Simulation summary

We ran HSE06-D3(BJ)//r2SCAN+rVV10 with a ωB97M-V cluster correction on the etch step (*N)Si(OH)3 + H2O(g) + H2O(g) → *NH + H2O(g) + Si(OH)4(g) (H2O breaking the last Si-N back bond, with a second H2O as the proton's relay; once the site has reacted with 2 H2O; the site also has a dative bond to *NH2) on β-Si3N4(10-10) with 4.5 NH2 and 4.5 NH per nm² (1.32 nm² cell) (remark: not checked against measurements) and found that its combined adsorption energy E$_{ads}$ of both molecules in the pre-reaction complex (negative if favourable) is -1.30 eV, its energy of the separated products relative to the separated reactants is -0.14 eV, its reaction energy ΔE$_r$ (free reactants to adsorbed products, desorption excluded) is -1.69 eV and its E$_{des}$ (both gaseous products together) is 1.55 eV.
We ran RPBE//r2SCAN+rVV10 on the etch step (*O)2SiF(OH) + HF(g) + NH3(g) → (*O)SiF2(OH) + *OH + NH3(g) (HF breaking the Si-O back bond, with NH3 as the proton's relay) on α-quartz SiO2(0001) with 9.7 geminal silanols per nm² (1.44 nm² cell) (remark: not checked against measurements; a proton is already shared or passed in the adsorbed state) and found that its combined adsorption energy of the two reactant molecules before reaction (negative = exothermic) is -0.72 eV.